DFT results

According to DFT (r2SCAN), Ca3PdGa3Ge2 (P-62m) has a lattice constant a of 6.966 Å, a lattice constant c of 4.354 Å, a density of 5.274 g/cm³, a mean distance to the nearest neighbour of 2.797 Å, a shortest distance from Ca to its first shell of neighbours of 2.940 Å and a longest distance from Ca to its first shell of neighbours of 3.607 Å.
According to DFT (r2SCAN), KAu2As (Cmcm) has a density of 7.327 g/cm³, a mean distance to the nearest neighbour of 2.685 Å, a lattice constant a of 4.739 Å, a lattice constant b of 13.66 Å, a lattice constant c of 7.115 Å and a mean distance from the K site to its 16 nearest neighbours of 3.821 Å.
According to LAK, AuCuFe2O4 (P-6m2) ((0001) plane strained biaxially by +2.4%, remaining dimensions unchanged) has a net moment of 1.25 μB per atom.
According to DFT (LDA), InGaS2Se (Cm) (remark: doubtful: it includes the strain energy of another functional's geometry) has an energy of formation of -0.60 eV per atom.
At the DFT (r2SCAN) level, Hg3BeS4 (Amm2) shows an energy of formation of -0.36 eV per atom.
According to DFT (r2SCAN), Ge2Te5 (C2/m) has a calculated band gap of 0.17 eV.
According to DFT (r2SCAN), Sc2CoRh3Sn2 (Fmmm) (uniaxial strain ∥ [100]: +3%, transverse dimensions constant) (remark: doubtful) has an energy relative to the unstrained cell of 9.100 meV/atom.
At the GAM level, Ga2Al4Sb3As3 (P3m1) shows an energy of formation of 0.15 eV per atom.
At the DFT (r2SCAN) level, Cd3HgTe4 (Fmm2) (+1.5% uniaxial strain along [110], other dimensions held) shows a mean electron mass of 0.06 electron masses.
At the WC level, BaCu2Si (Pmmn) shows a density of states within about 0.2 eV of the Fermi level of 0.368 states/eV per atom.
According to GAM, La2Cr2C3 (C2/m) has an energy of formation of 0.33 eV per atom.
According to B3LYP, KAlSe2 (I4/mcm) (under biaxial strain of -1.2% in the (001) plane) has an onset of strong absorption (10 per μm) of 5.057 eV, a reflectance at 589 nm of 13.94 %, a refractive index at 589 nm of 2.192, an extinction coefficient at 589 nm of 0.000, a refractive index at 193 nm of 3.294 and an extinction coefficient at 193 nm of 1.524.
According to DFT (PBEsol), Co3Al3Si (R-3m) has a lowest optical phonon at the zone centre (negative if imaginary) of 82.57 cm⁻¹.
According to DFT (PBEsol), In4Al3N7 (R3m) has a volume of 10.7 Å³ per atom.
At the HSE06+D3(BJ) level, ZrMo3S6Te2 (P3m1) (remark: doubtful: it includes the strain energy of another functional's geometry) shows an energy of formation of -0.92 eV per atom.
According to DFT (r2SCAN), TiAu4 (I4/m) (uniaxial strain ∥ [100]: +1.5%, transverse dimensions constant) has a density of states within about 0.2 eV of the Fermi level of 0.648 states/eV per atom.
At the DFT (r2SCAN) level, C15 NbCr2 (Fd-3m) (uniaxial strain ∥ [110]: -1%) shows a density of states within about 0.2 eV of the Fermi level of 1.009 states/eV per atom, an energy relative to the unstrained cell of 0.711 meV/atom and a uniaxial stress, positive in tension of -1.687 GPa.
At the DFT (r2SCAN) level, RuMnPt3Ni (P4mm) (under 2 GPa) (remark: doubtful) shows a net moment of 0.76 μB per atom.
According to DFT (r2SCAN), Ag3AsSe4 (P-43m) has a longitudinal speed of sound in a polycrystal of 3.394 km/s, a transverse speed of sound in a polycrystal of 1.358 km/s and an elastic Debye temperature of 154.3 K.
At the DFT (PBEsol) level, HgZnSSe (R3m) (under biaxial strain of -3% in the (0001) plane) shows a lattice constant a of 3.912 Å, a lattice constant c of 20.76 Å, a density of 6.827 g/cm³, a mean distance to the nearest neighbour of 2.410 Å, a shortest distance from Hg to its first shell of neighbours of 2.483 Å and a longest distance from Hg to its first shell of neighbours of 2.609 Å.
According to revTPSS, Hf3NbN (Pm-3m) has an energy of formation of -0.75 eV per atom.
At the DFT (r2SCAN) level, Au7Cu (Cmmm) shows a volume of 16.8 Å³ per atom.
According to DFT (r2SCAN), La2CuAu3Sn4 (P-4m2) (under biaxial strain of -0.8% in the (110) plane) has a strain normal to the (110) plane of 0.858 %.
At the PET-OMat-S (machine-learned potential) level, Fe3CoPd2Ni6 (P4mm) (under biaxial strain of +0.5% in the (110) plane) shows an energy relative to the unstrained cell of 0.617 meV/atom and a mean in-plane stress, positive in tension of 1.678 GPa.